First-principles data

Interstitial Ru in Al8SbAs7 (space group F-43m) (an ordered alloy) was studied in DFT-HSE06 (remark: a lower state may be missing; this method missed its lab check on levels), where its spectral width of the emission at room temperature (e⁻ capture, initial q = +1) equals 0.22 eV.
A silicon interstitial defect in Zn<sub>3</sub>MgSe<sub>4</sub> (space group P-43m, No. 215) (an ordered alloy) was studied in DD-RSH-CAM (remark: a lower state may be missing; a charge may not be stable; this method missed its lab check on levels), where its emission FWHM at room temperature for hole capture in charge state +1 equals 0.62 eV.
Germanium-site gold in α-quartz germanium(IV) oxide (space group P3<sub>1</sub>21, No. 152) was studied in DFT-HSE06, where its spectral width of the emission at room temperature (e⁻ capture, initial q = 0) equals 0.67 eV.
Within DFT-HSE06, silicon-site iridium in zircon-type ZrSiO<sub>4</sub> is found to have an emission FWHM at room temperature for hole capture in charge state -1 of 0.64 eV.
Aluminum-site tantalum in normal spinel magnesium aluminium oxide was studied in DD-RSH-CAM, where its emission FWHM at room temperature for hole capture in charge state +1 equals 0.83 eV.
Within DD-RSH-CAM, aluminum-site vanadium in YAG (yttrium aluminium garnet) (space group Ia-3d, No. 230) (on the 16a site with 6 O neighbours at a mean 1.92 Å) (remark: this method missed its lab check on levels) is found to have a spectral width of the emission at room temperature (e⁻ capture, initial q = +1) of 0.79 eV.
Interstitial Co in InAl3P4 (space group P-43m) (an ordered alloy) was studied in DFT-HSE06 (remark: a lower state may be missing; this method missed its lab check on levels), where its spectral width of the emission at room temperature (e⁻ capture, initial q = +2) equals 0.26 eV.
Oxygen-site bromine in rhombohedral yttrium oxide fluoride was studied in DD-RSH-CAM (remark: the carriers may be the host's own; this method missed its lab check on levels), where its emission FWHM at room temperature for hole capture in charge state 0 equals 0.71 eV.